Relaxed structures from a DFT study of Ru(CO)4 adsorbed on Ru(0001) precovered with 9.8 H per nm²

They can include metastable forms and reference structures, such as a clean host or a free molecule. Learned potentials proposed many of the starting structures, and made any amorphous part.

A slab (C4H10O4Ru65), relaxed in rev-vdW-DF2 with the first 32 atoms held:
83
Lattice="10.8425 0 0 -5.4212 9.3898 0 0 0 25" pbc="T T F"
Ru 0 1.565 6
Ru 2.711 1.565 6
Ru 5.421 1.565 6
Ru 8.132 1.565 6
Ru -1.355 3.912 6
Ru 1.355 3.912 6
Ru 4.066 3.912 6
Ru 6.777 3.912 6
Ru -2.711 6.26 6
Ru 0 6.26 6
Ru 2.711 6.26 6
Ru 5.421 6.26 6
Ru -4.066 8.607 6
Ru -1.355 8.607 6
Ru 1.355 8.607 6
Ru 4.066 8.607 6
Ru 1.355 0.783 8.138
Ru 4.066 0.783 8.138
Ru 6.777 0.783 8.138
Ru 9.487 0.783 8.138
Ru 0 3.13 8.138
Ru 2.711 3.13 8.138
Ru 5.421 3.13 8.138
Ru 8.132 3.13 8.138
Ru -1.355 5.477 8.138
Ru 1.355 5.477 8.138
Ru 4.066 5.477 8.138
Ru 6.777 5.477 8.138
Ru -2.711 7.825 8.138
Ru 0 7.825 8.138
Ru 2.711 7.825 8.138
Ru 5.421 7.825 8.138
Ru 4.056 3.904 10.223
Ru 0.009 6.255 10.246
Ru 2.702 6.271 10.233
Ru 5.428 6.257 10.239
Ru 0.004 1.563 10.261
Ru 2.72 1.57 10.264
Ru 5.429 1.567 10.266
Ru 8.139 1.56 10.252
Ru -1.354 3.898 10.273
Ru 1.363 3.905 10.271
Ru 6.781 3.901 10.263
Ru -2.71 6.249 10.275
Ru -4.055 8.604 10.26
Ru -1.356 8.606 10.286
Ru 1.369 8.61 10.272
Ru 4.071 8.601 10.265
Ru 4.095 5.47 12.321
Ru -0.003 7.829 12.343
Ru 5.466 7.827 12.323
Ru 1.39 0.762 12.379
Ru 4.072 0.771 12.352
Ru 6.793 0.751 12.35
Ru 9.476 0.757 12.384
Ru 0.026 3.134 12.382
Ru 2.755 3.129 12.37
Ru 5.442 3.082 12.417
Ru 8.144 3.118 12.35
Ru -1.337 5.486 12.382
Ru 1.347 5.465 12.381
Ru 6.765 5.489 12.361
Ru -2.718 7.818 12.358
Ru 2.719 7.8 12.41
H 2.702 0.006 13.441
H 1.394 2.349 13.402
H 9.493 2.32 13.41
H -2.714 4.71 13.402
H -1.361 7.014 13.423
H -5.412 9.377 13.411
H 0.003 9.366 13.41
H 0.023 4.692 13.459
H 2.746 9.356 13.458
H 5.355 5.617 13.691
C 2.698 6.236 13.741
C 5.726 2.775 14.419
Ru 4.343 4.243 14.663
O 2.848 5.981 14.941
O 6.376 2.065 15.114
C 3.236 3.008 15.571
O 2.59 2.255 16.157
C 5.26 4.798 16.25
O 5.852 5.083 17.191
